First-principles data

| crystal | system | method | remark | result |
|---|---|---|---|---|
| α-Al₂O₃(0001) bearing 15.3 bridging OH per nm² (hydroxylated) | reaction O-H* + O-Zn(OH)* → (O)2Zn* + H2O (condensation; following O-H* + ZnMe2 → O-ZnMe* + CH4 and then O-ZnMe* + H2O → O-Zn(OH)* + CH4; the grafted Zn is bonded to one O and two OH of the surface), simulation cell of area 1.37 nm² | r2SCAN+rVV10 | - | zero-point-energy contribution to the activation barrier -0.10 eV; ΔZPE of the reaction to the separated products -0.10 eV |
| α-cristobalite SiO₂(101) terminated by 4.9 non-geminal single silanol groups per nm² | reaction O-Fe(C5H5)* + H2 → O-FeH* + CpH (co-reactant's ligand exchange; following O-H* + FeCp2 → O-Fe(C5H5)* + CpH; the grafted Fe is bonded to one O and one OH of the surface), surface supercell of 1.63 nm² | r2SCAN+rVV10 | - | ZPE contribution to the surface reaction barrier E_a, referenced to the adsorbed reactant -0.06 eV; ZPE(TS) − ZPE(separated reactants) 0.06 eV; zero-point energy correction to the adsorption energy before reaction 0.12 eV; zero-point vibrational energy (ZPVE) correction to the reaction energy between separated reactants and separated products 0.15 eV |
| (2×1) Si(100) with Cl on every dimer atom, one each | etch step (*Si)SiCl3 + *Si-Cl → *Si-*Si + SiCl4(g), where the two that stay were already bonded before the step (SiCl4 leaving, with a neighbour's Cl; once the site has reacted with 2 Cl2; Ge in place of one of the site's Si neighbours), cell area 1.18 nm² | r2SCAN+rVV10 | includes the strain of a crowded layer; other bonds change too | zero-point correction to the activation barrier (from an intermediate) -0.03 eV |
| Ge(111), with one F on each top Ge atom | etch step (*Ge)3GeF + H2O(g) + H2O(g) → (*Ge)3Ge(OH) + HF(g) + H2O(g) (H2O replacing F, with a second H2O as the proton's relay), 1.25 nm² cell | r2SCAN+rVV10 | - | zero-point energy contribution to the activation energy from the adsorbed state -0.04 eV; ΔZPE of the transition state relative to the separated reactants 0.17 eV; zero-point correction to the co-adsorption energy of both molecules before reaction 0.20 eV; zero-point vibrational energy correction to the overall reaction energy, separated reactants to separated products -0.02 eV |